Tl₅InI₆, two-dimensional (2D) nanosheet by DFT-PBEsol (remark: doubtful: it includes the strain energy of another functional's geometry) => ΔE_mix vs. isostructural 2D InI and 2D TlI 0.461 meV atom⁻¹